First-principles data

With DFT (PBEsol), we obtain for MoO3 (space group Pm-3m) an isotropic shear modulus μ (Hill approximation) of 116.5 GPa, a Hill-averaged Young's modulus of 298.0 GPa, a C11 of 575.5 GPa, a C12 of 48.86 GPa, a C44 of 62.66 GPa and a Poisson's ratio from the Hill-averaged bulk and shear moduli of 0.279.